DFT results

PBEsol ΔSCF on r2SCAN+rVV10 geometries gives an N atom (bonded to H, and to O and 2 Hf of the surface) of intact adsorbed NH on hydroxylated monoclinic HfO2 (-111) facet with 2.3 terminal OH and 2.3 μ-OH groups per nm² (coverage 0.76 × 10¹⁴ cm⁻²) (remark: not checked against measurements) a XPS chemical shift of N 1s vs. N bonded to 3 H in NH3(g) of -0.99 eV.

PBEsol ΔSCF on HSE06 geometries gives an N atom (bonded to 1 Al at 1.89 Å and 3 Ga at 1.95 to 1.96 Å; 3.2 Å from the defect's centre; 1.0 Å into the Al0.25Ga0.75N from the interface at the Ga face (0001) of GaN) at an N vacancy (charge 0; spin moment 1 μB; 1.6 Å into the GaN from the interface at the Ga face (0001) of GaN) in a stack of pseudomorphic Al0.25Ga0.75N on GaN(0001) (remark: atoms' shifts narrowly missed their lab check; one small model of the interface; the alloy is an ordered stand-in; the mean of any spin-split line) a N 1s core-level shift (CLS) referenced to the same atom in the defect-free cell of -0.19 eV.

PBEsol ΔSCF on HSE06 geometries predicts that an N atom (bonded to 3 Si at 1.66 to 1.73 Å; 2.3 Å from the defect's centre; 3.9 Å into the amorphous Si3N4 from the interface at the N face (000-1) of GaN) at an N vacancy (charge -1; 4.0 Å into the amorphous Si3N4 from the interface at the N face (000-1) of GaN) in a stack of Si3N4 on polar-face GaN (remark: atoms' shifts narrowly missed their lab check; one small model of the interface; a bond of the stack has broken) has a N 1s core-level shift (CLS) referenced to the same atom in the defect-free cell of -0.54 eV, an initial-state component of the N 1s CLS vs. the same atom in the defect-free cell of -0.41 eV and a final-state contribution to the N 1s core-level shift relative to the same atom without the defect of -0.13 eV.

HSE06 ΔSCF on r2SCAN+rVV10 geometries gives an N atom (bonded to 2 C and Si) of intact adsorbed SiH(NMe2)3 on clean β-Si3N4(0001) surface (coverage 0.67 × 10¹⁴ cm⁻²) (remark: not checked against measurements; the surface is metastable, as it has a lower form; at best metastable, as a reacted form is lower) a N 1s core-level shift relative to N bonded to 2 C and Si in gas-phase SiH(NMe2)3 of 1.05 eV.

r2SCAN ΔSCF gives a scandium–oxygen defect pair (Sc_{Ga}–O_{N}) in gallium(III) nitride (charge +1, atom: N with 3 Ga at 1.94 to 1.95 Å and 1 Sc at 2.06 Å, 2.1 Å from the defect) (remark: such values missed their lab check) a N 1s XPS chemical shift relative to the defect-free host of 0.06 eV, an initial-state component of the nitrogen 1s XPS chemical shift, referenced to the defect-free host of 0.04 eV and a final-state term of the N 1s CLS (referenced to the defect-free bulk) of 0.02 eV.

HSE06 ΔSCF on r2SCAN+rVV10 geometries gives an N atom (in a molecule with no bond to the surface; bonded to 2 C and Zr; one of 4 alike) of intact adsorbed Zr(NMe2)4 on (101) surface of α-cristobalite SiO2 with a single-silanol density of 4.9 nm⁻² (coverage 0.61 × 10¹⁴ cm⁻²) (remark: not checked against measurements; at best metastable, as a reacted form is lower) a nitrogen 1s binding energy minus that of nitrogen bonded to 2 carbon atoms and one zirconium atom in gaseous Zr(NMe2)4 of 0.69 eV.

HSE06 ΔSCF on r2SCAN geometries predicts that a titanium–germanium defect pair (Ti_{Al}–Ge_{Al}) in aluminum nitride (charge -2, atom: N with 3 Al at 1.79 to 1.98 Å and 1 Ti at 1.89 Å, 1.9 Å from the defect) (remark: such values missed their lab check) has a N 1s XPS chemical shift relative to the defect-free host of -2.53 eV.